Simulation summary

DFT-r2SCAN predicts that amorphous Zr2Al2O7 with one added Co atom (charge state +3, EF at midgap, averaged over the lowest-energy site of each cell) (remark: not checked against measurements; a learned potential made the glass) has a dissolution energy relative to bulk Co of 1.97 eV and an incorporation energy relative to an isolated Co atom of -2.66 eV.
DFT-PBEsol predicts that a 3-atom Mn cluster on bare β-Si3N4(0001) (best structure from the search, no reaction with the substrate) (remark: the same calculation in r2SCAN+rVV10 missed its lab check; an atom lies within the surface; a cluster changed between flat and heaped in this method; the surface is metastable, as it has a lower form) has an Eb/n relative to isolated adatoms (positive = attractive) of -0.41 eV, an E_(N−1) + E1 − EN (adsorbed clusters and isolated adatom) of -0.38 eV and an energy released per atom on forming the adsorbed cluster from free gas-phase atoms (positive if exothermic) of 4.38 eV.
DFT-r2SCAN predicts that a Ga atom (bonded to 5 O; 3.81 Å from the defect) at an O vacancy (charge +2; the missing O was bonded to 3 Ga; nearest metals Ga at 1.8 Å, Ga at 2.1 Å, Ga at 2.8 Å, In at 3.1 Å and Ga at 3.5 Å) in amorphous In-Ga oxide (In:Ga = 1:2) (remark: such values missed their lab check; a learned potential made the glass) has a ⁷¹Ga quadrupolar coupling constant C_Q of -10.1 MHz and a η (EFG) of 0.85.
r2SCAN-D4//ωB97X-D3(BJ) predicts that the reactant adduct in the vapor-phase ligand-exchange step Co(CH2CHCH2)(CO)3 + Al(CH3)3 → Co(CH3)(CO)3 + Al(CH2CHCH2)(CH3)2 (multiplicity = 1) (remark: not checked against measurements) has a relative enthalpy ΔH at 298 K (isolated reactants taken as zero) of -25.4 kJ/mol.
TASK gives an O vacancy with added 2 H near the interface of SiO2 on Si0.75Ge0.25(110) strained to Si (in the amorphous SiO2, 0.3 Å away from interface 1) (remark: one site in one model; shallow levels aren't counted) a stable charge from the valence band maximum to the conduction band minimum of Si0.75Ge0.25 of 0.00 e.
rev-vdW-DF2//r2SCAN+rVV10 predicts that the reaction H2(g) + CH3* → H* + CH4(g) (exchange with a surface group; the molecule's H atom bonds to the surface group's C atom, and the rest of the molecule stays on the surface) at a surface In atom on otherwise clean InP(110) (a neighbouring P bears H, 1.47 nm² cell) (remark: not checked against measurements) has a reactant adsorption energy (negative if bound) of -0.07 eV, a reaction energy from separated reactants to separated products of -0.08 eV, a ΔE_rxn from the separated reactants to the adsorbed products, prior to desorption of -0.26 eV and a desorption energy of the volatile product of 0.18 eV.
ωB97M-V//ωB97X-D3(BJ) predicts that the gas-phase reaction Rh(hfac)(CO)2 + CH3OH → Rh(CH3O)(CO)2 + Hhfac (Hhfac: hexafluoroacetylacetone (enol), hfac: hexafluoroacetylacetonate) (remark: this method missed its lab check on transition metals' reaction enthalpies) has a ΔrH(298 K) of 167.2 kJ/mol, a Gibbs free energy change for the reaction at 100 °C and 1 bar of 150.7 kJ/mol, a Gibbs free energy change for the reaction at 200 °C and 1 bar of 146.3 kJ/mol, a Gibbs free energy change for the reaction at 300 °C and 1 bar of 141.8 kJ/mol and a Gibbs free energy change for the reaction at 400 °C and 1 bar of 137.5 kJ/mol.
r2SCAN+rVV10//rev-vdW-DF2 predicts that adsorbed HCHO on Al-terminated Ni2Al3(10-11) (remark: the same calculation in rev-vdW-DF2 missed its lab check) has an adsorption energy, with more negative values meaning stronger binding of -2.79 eV and a formation energy taking CH4(g), H2O(g) and H2(g) as reference states of -0.18 eV.